First-principles data

r2SCAN+rVV10 predicts that NPdSr$_{6}$ (C2/m) has a formation energy of -0.4 eV per atom.

r2SCAN+rVV10 with HSE06 band edges predicts that a substitutional cobalt impurity at the gallium site (CoGa) in chalcopyrite AgGaSe$_{2}$ (I$\bar{4}$2d) has a (0/-1) CTL above the VBM of 0.50 eV and a (0/-1) CTL below the CBM of 0.94 eV.

r2SCAN meta-GGA gives AuF$_{6}$K(01$\bar{1}$2) (R$\bar{3}$m) (F termination above 2 F) a perpendicular relaxation of the outermost fluorine atoms away from the slab's central plane of -0.02 Å.

r2SCAN meta-GGA gives the (02-21) surface of Sr4RhO6 (R-3c) (ending in O over Sr2O (out of Sr2O2) and O, from the bulk band edges) a VBM depth below vacuum of 3.1 eV.

HSE06 hybrid DFT predicts that C on O's site next to Ti on Zr's site in monoclinic ZrO2 (P21/c) has a metastable (+5/+4) CTL above the VBM of 1.82 eV, a metastable (+5/+4) CTL below the CBM of 3.38 eV, a metastable (+4/+3) CTL above the VBM of 2.63 eV, a metastable (+4/+3) CTL below the CBM of 2.58 eV, a metastable (+3/+2) CTL above the VBM of 2.45 eV and a metastable (+3/+2) CTL below the CBM of 2.76 eV.

r2SCAN+rVV10 predicts that ErW(CN)8·4H2O (P4/nmm) (remark: 4f levels left out) has a calculated band gap of the monolayer of 1.13 eV and a calculated smallest direct gap of the isolated layer of 1.14 eV.

r2SCAN+rVV10 predicts that VTeSe (C2/m) has a M$_{tot}$ (monolayer) of 1.26 μB per formula unit, a layer thickness between outermost atomic planes of 3.23 Å, a centre-to-centre layer separation in the crystal of 6.51 Å and a distance of closest approach between atoms of different layers of 3.60 Å.

r2SCAN meta-GGA gives CoMnP(100) (Pnma) (Mn termination above Co) a local magnetic moment of the topmost Mn atoms of 3.37 μB.

r2SCAN meta-GGA predicts that the (110) surface of Sc3ZrCu4 (P4/mmm) (ending in Sc3ZrCu4 over Sc3ZrCu4) has a WF of 3.6 eV.

r2SCAN meta-GGA gives the (110) surface of Co3Al2B2 (Cmmm) (ending in Al over B) a surface formation energy of 2.7 J/m2.

r2SCAN with HSE06 band edges gives a substitutional nitrogen impurity at the oxygen site (NO) in BaHfO$_{9}$Si$_{3}$ (P$\bar{6}$c2) (6k site at (0.42, 0.28, 0.25)) (remark: further charges may be stable) an unpaired-electron count n$_{unp}$ at a net charge of 0 of 1 and an unpaired-electron count n$_{unp}$ at a net charge of -1 of 0.00.

r2SCAN meta-GGA predicts that Al$_{2}$Pt$_{2}$Sr(101) (I4/mmm) (Al termination above Pt) has a WF of 4.4 eV.

r2SCAN meta-GGA gives the (100) surface of Zr2Nb2C3 (C2/m) (ending in Zr over Nb and, on the other side, ending in C over Zr) a mean surface energy γ of 3.13 J/m2 and a mean direction-averaged surface stress (tensile positive) of -0.5 N/m.

r2SCAN+rVV10 with HSE06 band edges predicts that a sulfur monovacancy (VS) in CsS$_{2}$Tm (R$\bar{3}$m) (in the growth environment that most promotes this defect) (remark: further charges may be stable) has a formation energy (E$_{F}$ = E$_{g}$/2) of -0.44 eV.

r2SCAN meta-GGA predicts that rutile-like C$_{4}$CoN$_{6}$(010) (N termination above 2 C) has a filled surface-state position with respect to the VB maximum of 0.16 eV and an average surface stress (f$_{xx}$ + f$_{yy}$)/2 (positive in tension) of 0.3 N/m.

r2SCAN meta-GGA predicts that the (100) surface of C15 ZrZn2 (Fd-3m) (ending in half a plane of Zr over 2 Zn) has a WF of 3.6 eV.